DFT results

crystal & symmetry & case & functional & remark & result & measured \\
\hline
Tl$_{3}$TaS$_{4}$ & I$\bar{4}$3m & Tl-site Hg (Hg$_{\mathrm{Tl}}$), 1 out of 12 & PBEsol & - & calculated max. energy gap near E$_{F}$ 1.161 eV; calculated occupied-unoccupied gap 0.084 eV & undoped Tl3TaS4 (I-43m): optical gap 2.6 eV (optical transmittance edge) \\
NbMoSe$_{4}$ & C2/m & 2D sheet, 3L & r2SCAN & - & work function 5.69 eV & - \\
Sb2SSeTe & Cm & - & LDA & doubtful: it includes the strain energy of another functional's geometry & formation enthalpy -0.17 eV atom⁻¹ & - \\
SrZnCl4 & I41/a & (001) surface, 14.3 Å film & HSE06 & - & CBM depth below vacuum 2.67 eV & - \\
L12 scandium trialuminide & - & neutral antisite Sc on the Al sublattice (Sc$_{\mathrm{Al}}$), 32 atoms/cell & r2SCAN & - & density of states within about 0.4 eV of the Fermi energy 0.353 states/eV per atom & - \\
SmAgPb & P63mc & - & HISS & doubtful & density of states within about 0.2 eV of the Fermi energy 0.488 states/eV per atom & - \\
Y4SnSbSe2 & P2/m & - & PBEsol & - & V/N 26.0 Å³/atom & - \\
CuBiSF$_{2}$ & Cmcm & - & SevenNet-0 (machine-learned potential) & - & min. optical phonon freq. at Γ (imag. as negative) -38.14 cm-1 & - \\